Calculated properties

crystal  system  theory  remark  direct multiphonon capture cross-section at 300 K (electron capture at charge +1) [cm²]  direct multiphonon capture cross-section at 150 K (electron capture at charge +1) [cm²]  direct multiphonon capture cross-section at 450 K (electron capture at charge +1) [cm²]  direct multiphonon capture coefficient at 300 K (electron capture at charge +1) [cm³/s]  activation energy of the capture cross-section near 300 K (electron capture at charge +1) [eV]
4H-SiC  C–C complex (C(i)–C(i)), overall spin moment 1 μB when the defect charge is +1, 0 μB when it is 0  HSE06 + one-dimensional multiphonon theory  other routes probably dominate; such values missed their lab check badly, and real capture can be far faster  1.4e-22  1.3e-22  4.1e-22  2.8e-15  0.04